Formula; Symmetry; Case; Functional; Remark; Result
BiSbSSe2; P2/m, no. 10; -; PET-OMat-S+D3(BJ) (machine-learned potential); -; volume 26.5 Å³ per atom
(010)-oriented MgHgS2 surface; Cm, no. 8; 3.8 Å thick film; DFT-r2SCAN; -; surface energy 0.35 J/m²
TaRuB; Pmma, no. 51; neutral missing Ru atom (v_Ru) (3-fold site), 36-atom simulation cell, with respect to the elemental phases; r²SCAN+SOC; doubtful: it includes the strain energy of another functional's geometry; formation energy 2.48 eV
TlAsTe2; R-3m, no. 166; -; DFT-r2SCAN; -; "lattice constant a 4.264 Å; lattice constant c 23.59 Å; density 7.170 g/cm³; mean distance to the nearest neighbour 3.045 Å; mean distance from As to its 6 nearest neighbours 2.926 Å"
(110)-oriented Sc4NbCo5 surface; P4/mmm, no. 123; 8.7 Å thick film; DFT-r2SCAN; -; work function 4.06 eV
L21 UNi2In; -; Hf substituting for U (Hf_U), 1/8 substitution; DFT-r2SCAN; -; density of states within about 0.4 eV of the Fermi level 1.373 states/eV per atom
Pd13In3; Amm2, no. 38; Zn substituting for In (Zn_In) (next to 1 In and 11 Pd), 1/6 substitution; DFT-r2SCAN; -; density of states within about 0.4 eV of the Fermi level 0.784 states/eV per atom
Mg6SnO8; Fm-3m, no. 225; -; DFT-PBEsol; -; bulk modulus 133 GPa
Mn3Ni2; P4/mmm; (001) surface, 7.6 Å film; DFT-HSE06; -; net magnetic moment 2.79 μB per atom
(11-20)-oriented CuSiAsS surface; R3m, no. 160; 3.8 Å thick film; HISS; -; ionization potential 6.10 eV
Na4Li4HfSnO8; P-1, no. 2; -; MACE-MPA-0 (machine-learned potential); -; elastic Debye temperature 446.0 K
LaScCuNi3; P3m1; -; DFT-PBEsol; -; "density of states within about 0.4 eV of the Fermi level 0.819 states/eV per atom; energy of mixing from LaScCu4 and LaScNi4 in the P6/mmm structure 1.844 meV/atom"
(110)-oriented Cu2HfS3 surface; C2/m, no. 12; 3.6 Å thick film; DFT-r2SCAN; -; electron affinity 4.19 eV
ThP2S6; P42/m, no. 84; -; DFT-r2SCAN; -; volume 27.2 Å³ per atom
CoPdNi2; I-4m2; -; PBEsol+SOC; -; calculated band gap 0.00 eV
(100)-oriented MgY2Cu2 surface; P4/mbm, no. 127; 11.4 Å thick film; DFT-r2SCAN; -; "mean distance to the nearest neighbour 2.747 Å; distance between the film's outermost nuclei 9.947 Å; shortest distance between two atoms 2.569 Å"